Computed values

- HfZrSi2O8 (I-4m2): r2SCAN bulk modulus K 232 GPa